Computed values

Calculations on a Ga atom (with a share of the trapped electrons; neighbours O at 1.87, 1.98 and 1.99 Å; nearest metal Ga at 2.53 Å; 1.4 Å from the defect) at an O vacancy (charge 0; the missing O was bonded to 3 Ga; nearest metals Ga at 1.4 Å, Ga at 1.6 Å, Ga at 3.3 Å, Zn at 3.3 Å and Zn at 3.3 Å) in amorphous In-Ga-Zn oxide (In:Ga:Zn = 1:3:2) with r2SCAN ΔSCF (remark: not checked against measurements; a learned potential made the glass) yield a XPS chemical shift ΔEb of the Ga 2p level relative to its mean in the defect-free film of -0.33 eV.
With r2SCAN ΔSCF, we obtain for a Ga atom (with a share of the trapped electrons; neighbours O at 1.84, 1.86 and 2.02 Å; nearest metal In at 2.64 Å; 1.48 Å from the defect) at an O vacancy (charge 0; the missing O was bonded to 1 In, 1 Ga and 2 Zn; nearest metals Ga at 1.5 Å, In at 1.9 Å, Zn at 2.4 Å, Zn at 2.5 Å and Zn at 3.6 Å) in a-InGaZnO4 at a low density of 5.24 g/cm³ (remark: not checked against measurements; a learned potential made the glass) a XPS chemical shift ΔEb of the Ga 2p level relative to its mean in the defect-free film of 0.16 eV.
Calculations on F at the As position (F(As)) in zinc-blende gallium arsenide in F-43m (charge +2, atom: Ga with 1 F at 2.06 Å and 3 As at 2.42 to 2.49 Å, 2.1 Å from the defect) with PBEsol ΔSCF on r2SCAN geometries (remark: such values missed their lab check, which had only other elements; one k-point can split like atoms by about 0.3 eV) yield a Ga 2p core-level shift relative to the perfect crystal of 0.88 eV.
Calculations on a Ga atom (bonded to 3 N at 1.93 to 1.94 Å and 1 O at 1.94 Å; 0.9 Å into the GaN from the interface at the Ga face (0001) of GaN) in a stack of GaN/SiO2 heterostructure formed on the polar surfaces of GaN with PBEsol ΔSCF on HSE06 geometries (remark: atoms' shifts narrowly missed their lab check; one small model of the interface) yield a ΔEB(Ga 2p) referenced to the average line position inside the GaN of 0.27 eV, a Ga 2p XPS shift (initial-state part, referenced to the average peak position inside the GaN) of 0.04 eV and a total minus initial-state Ga 2p core-level shift (both relative to the mean line inside the GaN) of 0.23 eV.
Calculations on O on P's site in zinc-blende GaP in F-43m (charge -1, atom: Ga with 1 O at 2.07 Å, 2 P at 2.47 Å and 1 Ga at 2.65 Å, 2.1 Å from the defect) with HSE06 ΔSCF on r2SCAN geometries (remark: such values missed their lab check, which had only other elements) yield a Ga 2p core-level shift relative to the perfect crystal of -0.43 eV.
Calculations on a defect pair of a substitutional Ga atom and a substitutional Zn atom (Ga(Si)–Zn(Si)) in diamond cubic silicon (charge -1, atom: Ga with 3 Si at 2.37 Å and 1 Zn at 2.88 Å, part of the defect) with r2SCAN ΔSCF (remark: such values missed their lab check, which had only other elements; one k-point can split like atoms by about 0.3 eV; less sure, as charge may have moved towards the hole) yield a ΔEB(Ga 2p) relative to Ga_Si (q = -1) of 0.73 eV and a Ga 2p XPS shift due to final-state effects (referenced to gallium substituting for silicon in the -1 charge state) of -0.05 eV.
Calculations on the nearest metal to an H on metal at an O vacancy holding one H (charge -1; with two electrons trapped on metals) in amorphous ternary oxide containing indium and gallium in a mole ratio of 3 to 1 with HSE06 ΔSCF on r2SCAN geometries (remark: not checked against measurements; a learned potential made the glass; without the cell's charged background, about 0.2 eV higher per unit of positive charge; most sites may ionize in a larger cell; some sites include a lasting rearrangement of the glass; most sites are probably less stable than at charge +1) yield a Ga 2p XPS binding-energy shift from the element's average in the defect-free film (mean over 5 Ga-occupied sites) of -0.03 eV, a Ga 2p CLS (min. of 5 Ga sites, site BE minus average Ga BE in the defect-free film) of -0.25 eV and a Ga 2p core-level binding energy shift relative to the Ga average in the defect-free film (maximum over 5 sites where the atom is Ga) of 0.16 eV.
Calculations on a Ga atom (bonded to 4 N at 1.96 to 1.97 Å; 6.0 Å into the Al0.5Ga0.5N from the interface at the N face (000-1) of GaN) in a stack of coherently strained Al0.5Ga0.5N on GaN(0001) with PBEsol ΔSCF on HSE06 geometries (remark: atoms' shifts narrowly missed their lab check; one small model of the interface; the alloy is an ordered stand-in; includes this model's interface dipole) yield a ΔEB(Ga 2p) referenced to the average line position inside the GaN of 0.19 eV, a Ga 2p XPS shift (initial-state part, referenced to the average peak position inside the GaN) of 0.13 eV and a total minus initial-state Ga 2p core-level shift (both relative to the mean line inside the GaN) of 0.06 eV.
Calculations on a Ga atom (with a share of the trapped electrons; neighbours O at 1.84, 1.90 and 1.90 Å; nearest metal Ga at 2.34 Å; 2.94 Å from the defect) at interstitial H (charge -1; as a hydroxyl; nearest metals Ga at 2.4 Å, Zn at 2.5 Å, Zn at 2.6 Å, Zn at 2.7 Å and Ga at 2.9 Å) in amorphous oxide with a metal composition of In:Ga:Zn = 1:3:6 with r2SCAN ΔSCF (remark: not checked against measurements; a learned potential made the glass; metals trap two of the electrons, and in HSE06 such forms are almost never as stable as charge +1; includes a lasting rearrangement of the glass; without the cell's charged background, about 0.2 eV higher per unit of positive charge) yield a XPS chemical shift ΔEb of the Ga 2p level relative to its mean in the defect-free film of -0.32 eV.
With LAK ΔSCF on r2SCAN geometries, we obtain for a metal with a share of the trapped electrons at an O vacancy holding one H (charge -1; with two electrons trapped on metals) in amorphous In-Ga-Zn oxide (In:Ga:Zn = 2:3:1) (remark: not checked against measurements; a learned potential made the glass; without the cell's charged background, about 0.2 eV higher per unit of positive charge; most sites may ionize in a larger cell; most sites are probably less stable than at charge +1) a Ga 2p XPS binding-energy shift from the element's average in the defect-free film (mean over 5 Ga-occupied sites) of -0.83 eV, a Ga 2p CLS (min. of 5 Ga sites, site BE minus average Ga BE in the defect-free film) of -1.01 eV and a Ga 2p core-level binding energy shift relative to the Ga average in the defect-free film (maximum over 5 sites where the atom is Ga) of -0.53 eV.
Calculations on a defect pair of P at the N position and the F interstitial (P(N)–F(i)) in wurtzite gallium nitride in P63mc (charge -1, atom: Ga with 3 N at 1.94 Å and 1 P at 2.15 Å, 2.2 Å from the defect) with HSE06 ΔSCF on r2SCAN geometries (remark: such values missed their lab check, which had only other elements) yield a Ga 2p core-level shift relative to the perfect crystal of -0.58 eV.
With r2SCAN ΔSCF, we obtain for a Ga atom (neighbours O at 1.82, 1.83, 1.84 and 1.89 Å; nearest metal Ga at 2.99 Å) in amorphous In-Ga oxide (In:Ga = 1:1) (defect-free, quenched sample 1) (remark: not checked against measurements; a learned potential made the glass) a XPS chemical shift ΔEb of the Ga 2p level relative to its mean in the defect-free film of 0.03 eV.
Calculations on a Ga atom (bonded to 5 O at 1.91 to 1.97 Å; 0.3 Å into the amorphous InGaZnO4 from the interface) in a stack of amorphous SiO2 on amorphous InGaZnO4 with HSE06 ΔSCF (remark: atoms' shifts narrowly missed their lab check; one small model of the interface) yield a Ga 2p CLS vs. mean BE inside a-InGaZnO4 of 0.48 eV.
With r2SCAN ΔSCF, we obtain for a Ga atom (neighbours O at 1.83, 1.89, 1.95 and 2.01 Å; H at 1.82 Å; nearest metal In at 3.03 Å; 1.82 Å from the defect) at interstitial H (charge -1; as H on metal; nearest metals Ga at 1.8 Å, In at 1.9 Å, Ga at 2.8 Å, In at 3.1 Å and In at 3.3 Å) in amorphous oxide with a metal composition of In:Ga:Zn = 2:2:1 (remark: not checked against measurements; a learned potential made the glass; usually not the lowest form at this charge; without the cell's charged background, about 0.2 eV higher per unit of positive charge) a XPS chemical shift ΔEb of the Ga 2p level relative to its mean in the defect-free film of -0.27 eV.
Calculations on a Ga atom (with a share of the trapped electrons; neighbours O at 1.97, 1.98, 1.99 and 2.05 Å; nearest metal Ga at 2.64 Å; 1.64 Å from the defect) at an O vacancy (charge 0; the missing O was bonded to 3 Ga; nearest metals Ga at 1.6 Å, Ga at 1.6 Å, Ga at 2.3 Å, Ga at 3.3 Å and Ga at 3.7 Å) in amorphous ternary oxide containing gallium and zinc in a mole ratio of 5 to 1 with r2SCAN ΔSCF (remark: not checked against measurements; a learned potential made the glass) yield a XPS chemical shift ΔEb of the Ga 2p level relative to its mean in the defect-free film of -0.08 eV.
With HSE06 ΔSCF on r2SCAN geometries, we obtain for a Ga atom (neighbours O at 1.85, 1.91, 1.93 and 2.06 Å; H at 1.63 Å; nearest metal Ga at 2.92 Å; 1.63 Å from the defect) at an O vacancy holding two H (charge +2; as one H on metal and a hydroxyl; the missing O was bonded to 3 Ga; nearest metals Ga at 1.8 Å, Ga at 1.9 Å, Ga at 2.2 Å, Ga at 2.8 Å and Ga at 2.9 Å) in a-Ga2O3 (remark: not checked against measurements; a learned potential made the glass; without the cell's charged background, about 0.2 eV higher per unit of positive charge) a XPS chemical shift ΔEb of the Ga 2p level relative to its mean in the defect-free film of 0.25 eV.